We ran DFT-PBEsol on a neutral Yb vacancy (VYb) (12-fold site) in monoclinic Yb3Cu4Si4 (space group C2/m, monoclinic) (33-atom cell) (remark: doubtful: the average over energy may be far from the value at the Fermi level itself, and can even change the other way) and found that its density of states within about 0.4 eV of the Fermi level is 2.955 states/eV per atom.

We ran DFT (r2SCAN) on Ge substituting for Sb (5-fold site) in USb2 (space group P4/nmm) (1 in 16) and found that its density of states within about 0.4 eV of the Fermi level is 0.915 states/eV per atom, its spin polarisation near the Fermi level is 0.70 %, its net spin moment of the cell is 0.528 μB and its largest spin moment on one atom is 2.150 μB.

We ran optB88-vdW on tetragonal CaNi4Sb2 (space group P4_2/mnm, tetragonal) and found that its density of states within about 0.4 eV of the Fermi level is 0.891 states/eV per atom.

When a Si-on-In substitution (SiIn) (next to 4 Ga and 8 In) in tetragonal In6GaBi (space group P4/mmm, tetragonal) (1 in 24) is calculated with DFT (LDA) (remark: doubtful), the density of states within about 0.4 eV of the Fermi level is 0.411 states/eV per atom.

When orthorhombic La4NiGa3 (space group Pmm2, orthorhombic) is calculated with hybrid DFT (HSE06), the density of states within about 0.4 eV of the Fermi level is 0.748 states/eV per atom.

We ran DFT (r2SCAN) on a Sc-on-Pt substitution (ScPt) in L12 TiPt3 (space group Pm-3m, cubic) (16.7% Sc) and found that its density of states within about 0.4 eV of the Fermi level is 0.824 states/eV per atom.

When tetragonal HgMoNiIr (space group I4/mmm, tetragonal) is calculated with optB88-vdW, the density of states within about 0.4 eV of the Fermi level is 0.625 states/eV per atom.

We ran PBEsol+SOC on cubic MgNi2 (space group Fd-3m, cubic) and found that its density of states within about 0.4 eV of the Fermi level is 0.894 states/eV per atom.

We ran DFT-PBEsol on a Pb-on-Ga substitution (PbGa) in cubic UGa3 (space group Pm-3m, cubic) (1 in 24) and found that its density of states within about 0.4 eV of the Fermi level is 1.244 states/eV per atom, its net spin moment of the cell is 0.000 μB and its largest spin moment on one atom is 1.926 μB.

When a Sn-on-Ge substitution (SnGe) (5-fold site) in orthorhombic ThIr2Ge2 (space group Cmme, orthorhombic) (1 in 12) is calculated with DFT-PBEsol, the density of states within about 0.4 eV of the Fermi level is 0.515 states/eV per atom.

We ran LAK on a Sb-on-In substitution (SbIn) in indium(II) telluride-II (12.5% Sb) (remark: doubtful: the k-mesh, or the interpolation on it, may be too coarse) and found that its density of states within about 0.4 eV of the Fermi level is 0.449 states/eV per atom.

When Y2Pd6P3 (space group P31m) is calculated with TM, the density of states within about 0.4 eV of the Fermi level is 0.441 states/eV per atom.

We ran MS-PBEl on an O-on-N substitution (ON) (site 2 of 3) in trigonal Ti8Al2C3N3 (space group P3m1, trigonal) (11.1% O) and found that its density of states within about 0.4 eV of the Fermi level is 0.397 states/eV per atom.

When a neutral Hf vacancy (VHf) in 1T-hafnium(IV) telluride (27-atom cell) is calculated with r2SCAN+D3(BJ), the density of states within about 0.4 eV of the Fermi level is 0.363 states/eV per atom.

When a Mg-on-Al substitution (MgAl) in B2 IrAl (space group Pm-3m, cubic) (1 in 16) is calculated with AM05, the density of states within about 0.4 eV of the Fermi level is 0.229 states/eV per atom.

We ran r2SCAN+D3(BJ) on monoclinic Pd6Ag5Sn (space group P2/m, monoclinic) and found that its density of states within about 0.4 eV of the Fermi level is 0.259 states/eV per atom.